{"formula": "GaN", "case": "vacancy–silicon complex (V_Ga–Si_Ga), charge -2, C1 symmetry, local vibrational mode: the 3rd highest of 6 found about its light atoms, mainly a stretch of N-Si", "xc": "DFT-r2SCAN", "remark": "the defect has a further local mode, which wasn't calculated; may lie within the host's longitudinal optical band", "ν_harm [cm^-1]": 752}
{"formula": "β-Si3N4(0001) with 6.0 NH2 and 6.0 NH per nm²", "case": "band of the bend of CH bonded to two C (the 7th highest in wavenumber of 9 such; one mode per cell) at the reacting site after the step N-H* + SiPh(OMe)3 → N-SiPh(OMe)2* + MeOH, 1.5 nm² cell", "xc": "rev-vdW-DF2", "remark": "such values missed their lab check in r2SCAN+rVV10; the product may have lower forms", "ν̃_harm [cm^-1]": 835}
{"formula": "Ru(0001) with hcp-site O at one-quarter-monolayer coverage in a (2×2) arrangement", "case": "band of the C-C stretch of CH bonded to two C and Pt (mixed with the bend of CH bonded to two C and Pt; C-C stretch of CH3 bonded to C; the highest in wavenumber of 3 such; one mode per cell) at the reacting site after the step Pt(MeCp)Me3 → Pt(MeCp)Me2* + Me*, simulation cell of 1.0 nm²", "xc": "r2SCAN+rVV10", "remark": "such values missed their lab check in r2SCAN+rVV10; the product may have lower forms", "ν̃_harm [cm^-1]": 1505, "vibrational wavenumber in the harmonic approximation with hydrogen exchanged for deuterium [cm^-1]": 1465}
{"formula": "α-cristobalite SiO₂(101) with a single-silanol density of 4.9 nm⁻²", "case": "band of the bend of OH bonded to Hf and Si (one mode per cell) at the reacting site after the step Hf-O-H* + SiH(NMe2)3 → Hf-O-SiH(NMe2)2* + HNMe2 (earlier: HfCl4 binds at O-H and loses Cl as HCl, then H2O replaces the grafted group's Cl with OH, releasing HCl (three times)), simulation cell of 1.6 nm²", "xc": "DFT-PBEsol", "remark": "such values missed their lab check in r2SCAN+rVV10; the product may have lower forms", "ν̃_harm [cm^-1]": 960}
{"formula": "bixbyite In2O3", "sg": "Ia-3", "case": "Si on In's site next to interstitial O, charge -1, C1 symmetry, local vibrational mode: the 3rd highest of 6 found about its light atoms, mainly a stretch of O-Si", "xc": "HSE06 at r2SCAN's lattice", "remark": "its lab check passed, but had no case like this; further local modes may be missing", "ν_harm [cm^-1]": 888}
{"formula": "H-passivated Si(100)-2×1 surface made up of H–Si–Si–H dimers", "case": "band of the skeletal bend at C bonded to two C and O (mixed with the rock of CH3 bonded to C; antisymmetric Ir-O stretch of O bonded to C and Ir; the 2nd highest in wavenumber of 4 such; 6 modes per cell) at the reacting site after the step Si-H* + Ir(acac)3 → Si-Ir(acac)2* + Hacac, simulation cell of 1.2 nm²", "xc": "rev-vdW-DF2", "remark": "the product may have lower forms", "intensity-weighted ⟨ν̃_harm⟩ [cm^-1]": 656}
{"formula": "OH-covered monoclinic HfO₂(-111) (2.3 terminal OH nm⁻², 2.3 bridging OH nm⁻²)", "case": "band of the Hf-O stretch of O bonded to Hf and Mo (mixed with the antisymmetric Hf-O stretch of O bonded to three Hf and Mo; Mo-O stretch of O bonded to three Hf and Mo; one mode per cell) at the reacting site before the step O-MoO2Cl* + H2O → O-MoO2(OH)* + HCl (earlier: MoO2Cl2 binds at O-H and loses Cl as HCl), simulation cell of 1.3 nm²", "xc": "r2SCAN+rVV10", "remark": "such values missed their lab check in r2SCAN+rVV10; less sure, as it couples to atoms that were held", "ν̃_harm [cm^-1]": 510}
{"formula": "amorphous InGaZnO₄ with 6.9 OH/nm²", "case": "band of the bend of OH bonded to Ga and In (the highest in wavenumber of 3 such; one mode per cell) at the reacting site before the step O-H* + AlMe3 → O-AlMe2* + CH4, simulation cell of 1.2 nm²", "xc": "DFT-PBEsol", "remark": "such values missed their lab check in r2SCAN+rVV10; one small patch, and a learned potential made the glass", "ν̃_harm [cm^-1]": 1073}
{"formula": "bare Mo(110)", "case": "gain peak (mostly the umbrella of CH3 bonded to three Mo) in the infrared difference spectrum (after less before, reacting groups only, field normal to the surface, 20 cm-1 line width) of the step GaMe3 → GaMe2* + Me*, 1.1 nm² cell", "xc": "r2SCAN+rVV10", "remark": "such values missed their lab check in r2SCAN+rVV10; the product may have lower forms", "ν̃_harm [cm^-1]": 1243}
{"formula": "zinc-blende GaP", "sg": "F-43m", "case": "N on P's site next to a vacancy of P, charge +3, Cs symmetry, local vibrational mode: the highest of 3, mainly a stretch of Ga-N", "xc": "PBEsol at r2SCAN's lattice", "harmonic vibrational frequency (64-site supercell, single k-point) [cm^-1]": 553}
{"formula": "ordered Hf₀.₅Zr₀.₅O₂", "sg": "Pc", "case": "gallium–carbon complex (Ga_Hf–C_O), polar orthorhombic phase, Hf and Zr in alternate (001) planes, charge +3, at a 3-fold site of O, C1 symmetry, local vibrational mode: the 3rd highest of 4", "xc": "HSE06 at r2SCAN's lattice", "remark": "its lab check passed, but had no case like this; the structure may be metastable in r2SCAN", "ν_harm [cm^-1]": 948}
{"formula": "clean Si₀.₅Ge₀.₅(001)-2×1", "case": "band of the symmetric C-H stretch of CH3 bonded to Si (one mode per cell) at the reacting site after the step SiH3CH3(g) → SiH2CH3* + H* (at the two atoms of one dimer (bare Si and bare Si)), simulation cell of 2.5 nm²", "xc": "r2SCAN+rVV10", "remark": "the product may have lower forms", "ν̃_harm [cm^-1]": 3017, "anharmonic wavenumber estimated from a Morse potential [cm^-1]": 2890, "vibrational wavenumber in the harmonic approximation with hydrogen exchanged for deuterium [cm^-1]": 2166}
{"formula": "bare Ge(001)-2×1", "case": "band of the wag of PH2 bonded to Ge (one mode per cell) at the reacting site after the step PH3(g) → PH2* + H* (at the two atoms of one dimer (bare Ge and bare Ge)), simulation cell of 2.6 nm²", "xc": "r2SCAN+rVV10", "remark": "the product may have lower forms", "ν̃_harm [cm^-1]": 636, "vibrational wavenumber in the harmonic approximation with hydrogen exchanged for deuterium [cm^-1]": 472}
{"formula": "pristine Rh(111) slab", "case": "band of the bend of CH bonded to two C and Rh (the 5th highest in wavenumber of 6 such; 2 modes per cell) at the reacting site after the step RuCp2 → Ru(C5H5)* + C5H5*, simulation cell of 1.0 nm²", "xc": "rev-vdW-DF2", "remark": "such values missed their lab check in r2SCAN+rVV10; the product may have lower forms", "intensity-weighted ⟨ν̃_harm⟩ [cm^-1]": 865}
{"formula": "bare Ir(111)", "case": "band of the Al-C stretch of CH3 bonded to Al (mixed with the rock of CH3 bonded to Al; one mode per cell) at the reacting site before the step Cl* + AlMe2* → AlMe2Cl (earlier: AlMe2Cl monomer dissociates at its bond to Cl), 1.0 nm² cell", "xc": "r2SCAN+rVV10", "remark": "such values missed their lab check in r2SCAN+rVV10", "ν̃_harm [cm^-1]": 679, "vibrational wavenumber in the harmonic approximation with hydrogen exchanged for deuterium [cm^-1]": 630}
{"formula": "GaAs", "case": "hydrogen–nitrogen complex (Hᵢ–N_As), charge 0, C3v symmetry, local vibrational mode: the 2nd highest of 4, a bend or wag of H across its bond to N, 2-fold degenerate", "xc": "RPBE at r2SCAN's lattice", "harmonic vibrational frequency (64-site supercell, single k-point) [cm^-1]": 920}
{"formula": "(10-10) face of AlN whose topmost Al atoms each carry one NH₂ and whose topmost N atoms each carry one H", "case": "band of the N-H stretch of NH bonded to Al and Hf (one mode per cell) at the reacting site after the step N-H* + N-Hf(NH2)3* → (N)2Hf(NH2)2* + NH3 (earlier: HfCl4 binds at N-H and loses Cl as HCl, then NH3 replaces the grafted group's Cl with NH2, releasing HCl (three times)), simulation cell of 0.9 nm²", "xc": "rev-vdW-DF2", "remark": "the product may have lower forms", "ν̃_harm [cm^-1]": 3430}
{"formula": "α-Al2O3", "sg": "R-3c", "case": "C on O's site next to Ga on Al's site, charge 0, C1 symmetry, local vibrational mode: the only one", "xc": "PBEsol at r2SCAN's lattice", "remark": "its lab check passed, but had no case like this; may lie within the host's longitudinal optical band", "ν_harm [cm^-1]": 897}
{"formula": "zinc-blende GaSb", "sg": "F-43m", "case": "Be on Ga's site next to a vacancy of Sb, charge +2, C3v symmetry, local vibrational mode: the highest of 2, 2-fold degenerate", "xc": "HSE06 at r2SCAN's lattice", "harmonic vibrational frequency (64-site supercell, single k-point) [cm^-1]": 527}